(212) twin grain boundary in MnP-structured NiSi by r²SCAN + Landauer transport (remark: this method missed its lab check on pure metals' clean boundaries) → RA 1.66 fΩ m², mean electron reflectance 50.9 %, ballistic Landauer conductance per unit area 0.3057 ×10¹⁵ S/m²
o-hafnium dioxide (No. 29), silicon atom occupying a hafnium lattice site (Si_Hf), in its lowest form at each charge by DD-r²SCAN (remark: not checked against measurements) → ΔV_rel (q = -1, EF = EV) 3.3 Å3, trace of the relaxation volume tensor for q = -1, EF at the CBM 1.5 Å3
4H-SiC (P63mc), vacancy of Si next to interstitial F, 4H polytype, charge -1, spin 1, on the hexagonal site of Si, about Cs symmetry, nucleus: F with 1 C at 1.43 Å, part of the defect, 2.41 Å from the atom with the most spin by DFT-HSE06 (remark: in a test radical the isotropic part was over 25% off the all-electron value) → Fermi contact hyperfine constant for ¹⁹F -83.6 MHz, axial component b of the fluorine-19 hyperfine interaction (A∥ = a_iso + 2b) -30.7 MHz
tetragonal (P42/nmc) Hf0.5Zr0.5O2, clamped to the polar phase's (001) plane at -1% biaxial strain, in its own lowest orientation, one quasi-random Hf16Zr16O64 cell by r²SCAN+rVV10 (remark: this method missed its lab check) → total energy difference with respect to the Pca2_1 ferroelectric film 54.1 meV per formula unit
F-substituted m-ZrO2(-111), initially bare, with 10.5 O per nm² removed and 2 F added for each, removal of one surface atom as ZrF4(g), 1.33 nm² cell by HSE06//r²SCAN+rVV10 (remark: not checked against measurements; a rebuilt layer, which a real surface needn't reach; an upper bound) → lowest removal energy found among the sites, with any ligands supplied by the surface 1.36 eV
TiSi2 (Fddd), Al on Ti's site at the stacking fault on (001), with a shift of 1/4[110], axes b < a < c by DFT-r2SCAN → net atomic charge of Al from Bader analysis, site nearest the fault plane 1.81 e, nearest-neighbor distance of Al on the site nearest the fault plane 2.608 Å, aluminum Bader net charge away from the fault (bulk-like site) 1.90 e, nearest-neighbor distance of Al far from the fault 2.592 Å, relaxation volume Ω_rel in the bulk-like region distant from the fault 1.0 Å3
short-circuited Ru/wz-GaN/Ru heterostructure with all layers (0001)-oriented, 8 cation planes thick, hcp Ru strained to fit the film, abrupt single-domain model, at the interface that the polarization points toward by r²SCAN+rVV10 (remark: not checked against measurements; the film reconstructed here) → interplanar distance from the film's interfacial cation layer to the nearest electrode plane 2.41 Å, rumpling of the electrode's first atomic plane 0.08 Å, QTAIM charge per unit area on the closer half of the electrode -1.44 e/nm², mean QTAIM charge of the outermost N atoms in the film -1.56 e, largest outward offset of the film's N from its terminal cation layer -0.68 Å
germanium (Ge) (No. 227), Ge-site B impurity at the 30-degree Shockley partial dislocation, Burgers vector 1/6⟨112⟩, line along ⟨110⟩, glide plane (111), core structure: glide set, with its core atoms paired along the line, one defect per 16.1 Å of line by HSE06 on r²SCAN geometries (remark: the same calculation in r2SCAN missed its lab check in Si; an electronic state is unsure) → Eb to the dislocation (Eb > 0 attractive), EF − E_VBM = 0.11 eV 0.25 eV, Eb to the dislocation (Eb > 0 attractive), EF − E_VBM = 0.61 eV 0.25 eV
gaseous SrI, name: strontium monoiodide by ωB97M-V without VV10//ωB97X-D3(BJ) → permanent dipole moment (PDM) 4.78 D
WSi2 (I4/mmm), free-standing 2.97 nm thick (101) film, 30 atomic layers, both faces Si-terminated and cut 0.99 Å above the next W layer, 300 K, current along [010], by projection on atomic spheres by DFT-r2SCAN → fraction of the ballistic conductance carried by layer 1 from the top (Si) 2.7 %, fraction of the ballistic conductance carried by layer 2 from the top (W) 19.1 %, fraction of the ballistic conductance carried by layer 3 from the top (Si) 0.8 %, fraction of the ballistic conductance carried by layer 4 from the top (Si) 1.1 %, fraction of the ballistic conductance carried by layer 5 from the top (W) 10.8 %, fraction of the ballistic conductance carried by layer 6 from the top (Si) 0.7 %
gas-phase dissociation ScMe3 → ScMe2 + CH3 by ωB97M-V//ωB97X-D3(BJ) (remark: not checked against measurements) → bond dissociation energy at 0 K 2.93 eV
TiN(111), with a full layer of O in the places of the next N, and H on one O in three, C atom (in C6H19N2Si, which has no bond to the surface; bonded to 3 H and Si; C-Si 1.84 Å) of reacted SiMe2(NMe2)2 (turned into C6H19N2Si (with H from the slab, with no bond to the surface)), coverage 1.08 per nm² by RPBE ΔSCF on r²SCAN+rVV10 geometries (remark: not checked against measurements; an idealized termination; other products may be lower; the hole is probably overscreened in this small cell; a charge-transfer final state, so the main line may lie higher) → work-function-corrected C 1s BE shift (adsorbate-free surface Φ added) relative to C bonded to 3 H and Si in gas-phase Me2Si(NMe2)2 -0.44 eV
gas-phase dissociative ionization e⁻ + GaPhCl2 → GaCl2⁺ + Ph + 2 e⁻ by r²SCAN-D4//ωB97X-D3(BJ) (remark: not checked against measurements) → thermochemical threshold at 0 K 11.68 eV
the gas-phase reaction GeH3(NMe2) → GeH3 + NMe2 by a collision-limit estimate on ωB97M(2)//PBE0-D3(BJ) (remark: not checked against measurements) → log10 of an upper bound on the high-pressure rate constant in s⁻¹ at 200 °C -14.8, log10 of an upper bound on the high-pressure rate constant in s⁻¹ at 300 °C -9.0, log10 of an upper bound on the high-pressure rate constant in s⁻¹ at 400 °C -4.9
clean Mo(110), reaction C4H9S* → C4H9* + S* at a full inhibitor layer of butanethiol (bound by BuSH → C4H9S* + ½ H2; 5.9 per nm²), 1.54 nm² cell by r²SCAN+rVV10 (remark: this method missed its lab check on layers' densities and losses; the products may lie far above their lowest places) → E_rxn, adsorbed final state 0.01 eV
Si(100)-p(2×2) + 6.8 Br/nm², adsorbed on the bare buckled-dimer surface, removal of one surface atom as SiBr4(g), 1.18 nm² cell by RPBE//r²SCAN+rVV10 (remark: not checked against measurements; an upper bound) → lowest removal energy found among the sites, with any ligands supplied by the surface 4.18 eV